DFT results

Task: estimate the DFT-r2SCAN result for Y4Rh7Ge6 (Im-3m).
Answer: lowest Drude plasma frequency in any crystal direction 2.83 eV, maximum plasma frequency over all directions 2.83 eV, r.m.s. velocity on the Fermi surface 3.13 10⁵ m/s, ρλ 20.8 10⁻¹⁶ Ω m², best-axis ρλ product 20.8 10⁻¹⁶ Ω m² and ρλ along the worst axis 20.8 10⁻¹⁶ Ω m²

Q: What does DFT-r2SCAN give for Co2AlSi2 (P3m1)?
A: The lowest Drude plasma frequency in any crystal direction is 3.60 eV, the maximum plasma frequency over all directions is 5.00 eV, the r.m.s. velocity on the Fermi surface is 6.03 10⁵ m/s, the ρλ is 14.4 10⁻¹⁶ Ω m², the best-axis ρλ product is 12.0 10⁻¹⁶ Ω m² and the ρλ along the worst axis is 24.5 10⁻¹⁶ Ω m².

Q: What does DFT-r2SCAN give for YPtSi (Pnma)?
A: The lowest Drude plasma frequency in any crystal direction is 3.32 eV, the maximum plasma frequency over all directions is 5.06 eV, the r.m.s. velocity on the Fermi surface is 5.36 10⁵ m/s, the ρλ is 17.1 10⁻¹⁶ Ω m², the best-axis ρλ product is 10.7 10⁻¹⁶ Ω m² and the ρλ along the worst axis is 24.9 10⁻¹⁶ Ω m².

Q: What does DFT-r2SCAN give for La2PtSi2 (C2/m)?
A: The lowest Drude plasma frequency in any crystal direction is 1.49 eV, the maximum plasma frequency over all directions is 2.11 eV, the r.m.s. velocity on the Fermi surface is 2.76 10⁵ m/s, the ρλ is 41.5 10⁻¹⁶ Ω m², the best-axis ρλ product is 34.6 10⁻¹⁶ Ω m² and the ρλ along the worst axis is 61.1 10⁻¹⁶ Ω m².

Task: estimate the DFT-r2SCAN result for LiCo2O4 (Fd-3m).
Answer: lowest Drude plasma frequency in any crystal direction 1.28 eV, maximum plasma frequency over all directions 1.28 eV, r.m.s. velocity on the Fermi surface 0.92 10⁵ m/s, ρλ 30.4 10⁻¹⁶ Ω m², best-axis ρλ product 30.4 10⁻¹⁶ Ω m² and ρλ along the worst axis 30.4 10⁻¹⁶ Ω m²

Q: What does r2SCAN+rVV10 give for Cs3PdPb5Te (P2_1/m)?
A: The lowest Drude plasma frequency in any crystal direction is 0.09 eV, the maximum plasma frequency over all directions is 3.07 eV, the r.m.s. velocity on the Fermi surface is 4.87 10⁵ m/s, the ρλ is 109.3 10⁻¹⁶ Ω m², the best-axis ρλ product is 39.4 10⁻¹⁶ Ω m² and the signed spin polarisation of the current (majority +, minority −) is 0.0 %.

Q: What does DFT-r2SCAN give for GdPd7B2 (C222)?
A: The lowest Drude plasma frequency in any crystal direction is 2.47 eV, the maximum plasma frequency over all directions is 3.36 eV, the r.m.s. velocity on the Fermi surface is 3.91 10⁵ m/s, the ρλ is 24.5 10⁻¹⁶ Ω m², the best-axis ρλ product is 21.8 10⁻¹⁶ Ω m² and the ρλ along the worst axis is 30.3 10⁻¹⁶ Ω m².